DFT results

r2SCAN meta-GGA predicts that YMgCu2Ga2 (P-3m1) has an Y 4d electron count per atom (filled states) of 2.1, an Y 4d-band center vs. EF (occupied states) of -2.10 eV, a Cu 3d electron count per atom (filled states) of 9.7, a Cu 3d-band center vs. EF (occupied states) of -3.33 eV, a Ga 4s electron count per atom (filled states) of 1.4 and a Ga 4s-band center vs. EF (occupied states) of -6.61 eV.
r2SCAN meta-GGA gives cubic ScMgAuIn (F-43m, no. 216) an In 5p electron count per atom (filled states) of 3.0 and an In 5p-band center vs. EF (occupied states) of -2.79 eV.
r2SCAN meta-GGA gives orthorhombic LaHfFe10 (Pmmm, no. 47) a Fe 3d electron count per atom (filled states) of 6.7 and a Fe 3d-band center vs. EF (occupied states) of -2.41 eV.
r2SCAN meta-GGA gives orthorhombic Ba3Al2Sn2 (Immm, no. 71) a Ba 5p electron count per atom (filled states) of 6.0, a Ba 5p-band center vs. EF (occupied states) of -14.13 eV, an Al 3p electron count per atom (filled states) of 2.6, an Al 3p-band center vs. EF (occupied states) of -2.32 eV, a Sn 5s electron count per atom (filled states) of 1.5 and a Sn 5s-band center vs. EF (occupied states) of -7.19 eV.